Calculated properties

Crystal, Symmetry, System, Theory, Remark, Pressure coefficient of the transition level's height above the valence band (+1/0) [meV/GPa], Pressure coefficient of the transition level's depth below the conduction band (+1/0) [meV/GPa]
alpha-quartz SiO2, P3221, "Ga on Si's site next to N on O's site, in its lowest form at each charge", DFT (r2SCAN), depends on the cell's size; its two charges lie on unlike sites or axes; not checked against measurements, 75, 18